Computed values

According to r2SCAN, BaGa(BO3)F2 [P63/m] has a crystallographic density D_x of 5.08 g/cc, a decomposition energy ΔE_d (compound minus competing phases) of -17 meV atom⁻¹ and a cohesive energy per atom of 5.72 eV atom⁻¹.
According to r2SCAN, a (111) slab of L12 Pt3In [#221] has a γ_surf of 1.4 J m⁻².
According to r2SCAN, orthorhombic ZnBeGe2N4 [#31] has a clamped-ion permittivity ε_∞ computed with the r2SCAN functional of 5.23.
According to r2SCAN, orthorhombic NbVP [#62] has a modulus of rigidity of 122 GPa and a Young's modulus of elasticity of 311 GPa.
According to r2SCAN+rVV10, a (101) slab of orthorhombic Tl4SeI2 [#64] (remark: perhaps lowered by a distortion) has a γ_surf of 0.1 J m⁻².
According to r2SCAN+rVV10, the (10-15) surface of Mo2SeS3 [P3m1] (remark: may be polar) has a γ_surf of 1.2 J m⁻².
According to r2SCAN, tetragonal Cu2MnI4 [#121] has a volume of 32 Å3/atom.
According to r2SCAN+rVV10, SnF4 [I4/mmm] has a bulk modulus K of 63 GPa.